First-principles data

* hydroxylated m-HfO2(-111) with terminal and bridging OH coverages of 2.3 and 2.3 nm⁻², surface Hf atom (bonded to H and 6 O; 1.6 Å below the adsorbate-free surface's top heavy atom; one of 2 alike) beside the adsorbed product of the step O-H* + SiH3(NSi2H6) → O-SiH3* + disilazane, coverage 0.76 × 10¹⁴ cm⁻²: r2SCAN ΔSCF on r2SCAN+rVV10 geometries (remark: its lab check passed, but had no case like this; its calibration, in a metal, may not carry over; the product may have lower forms; less sure for a transition metal in a compound) Hf 4f7/2 BE (vs. E_vac of the adsorbate-free surface, one-point calibration to experiment) 21.27 eV